Simulation summary

We ran r²SCAN+rVV10 on KTeTl (Pnma) and found that its ΔE_f is -0.77 eV per atom.